Calculated properties

1. IrSe2 [C2/m]: DFT (r2SCAN) Ir 5d electron count per atom (filled states) 7.7, normalized first moment of the occupied Ir 5d projected density of states about E$_{F}$ -3.41 eV, Se 4p electron count per atom (filled states) 4.2, normalized first moment of the occupied Se 4p projected density of states about E$_{F}$ -4.48 eV
2. BiXeF$_{9}$ [P-1]: r2SCAN+rVV10 Bi 6s electron count per atom (filled states) 0.9, occupied Bi 6s band centre relative to the VBM -8.40 eV, Bi 6p electron count per atom (filled states) 0.8, occupied Bi 6p band centre relative to the VBM -3.71 eV, Xe 5p electron count per atom (filled states) 3.3, occupied Xe 5p band centre relative to the VBM -4.39 eV
3. Ti3Pt4Sb4 [I-42m]: DFT (r2SCAN) Sb 5p electron count per atom (filled states) 3.6, occupied Sb 5p band centre relative to the VBM -3.34 eV
4. CsCl-type ScPd: DFT (r2SCAN) Sc 3d electron count per atom (filled states) 1.7, normalized first moment of the occupied Sc 3d projected density of states about E$_{F}$ -2.46 eV, Pd 4d electron count per atom (filled states) 9.3, normalized first moment of the occupied Pd 4d projected density of states about E$_{F}$ -3.73 eV
5. Rb2K3LiI6 [C2/m]: r2SCAN+rVV10 Rb 4p electron count per atom (filled states) 6.0, occupied Rb 4p band centre relative to the VBM -9.40 eV, K 3p electron count per atom (filled states) 6.0, occupied K 3p band centre relative to the VBM -12.43 eV, I 5p electron count per atom (filled states) 5.7, occupied I 5p band centre relative to the VBM -0.66 eV
6. CsBiMgF6 [Imma]: DFT (r2SCAN) F 2p electron count per atom (filled states) 5.7, occupied F 2p band centre relative to the VBM -2.58 eV
7. millerite (NiS) [R3m]: DFT (r2SCAN) Ni 3d electron count per atom (filled states) 8.7, normalized first moment of the occupied Ni 3d projected density of states about E$_{F}$ -2.56 eV, S 3p electron count per atom (filled states) 4.6, normalized first moment of the occupied S 3p projected density of states about E$_{F}$ -4.84 eV
8. FeAsP [P2/m]: DFT (r2SCAN) Fe 3d electron count per atom (filled states) 7.0, occupied Fe 3d band centre relative to the VBM -1.59 eV, As 4s electron count per atom (filled states) 1.6, occupied As 4s band centre relative to the VBM -10.96 eV, As 4p electron count per atom (filled states) 3.4, occupied As 4p band centre relative to the VBM -3.70 eV